## amorphous InGaZnO$_{4}$ cooled from the melt at 270 K/ps, In atom (with a share of the trapped electrons; neighbours O at 2.06, 2.15 and 2.63 Å; nearest metal In at 2.83 Å; 3.51 Å from the defect) at an O vacancy holding one H (charge -1; as H on metal; the missing O was bonded to 2 In, 1 Ga and 1 Zn; nearest metals Ga at 1.8 Å, Zn at 1.9 Å, In at 2.3 Å, In at 3.5 Å and In at 3.6 Å)
LAK ΔSCF on r2SCAN geometries results
remark: not checked against measurements; a learned potential made the glass; metals trap two of the electrons, and in HSE06 such forms are almost never as stable as charge +1; includes a lasting rearrangement of the glass; without the cell's charged background, about 0.2 eV higher per unit of positive charge
In 3d binding energy relative to the average for indium in the defect-free film: 0.04 eV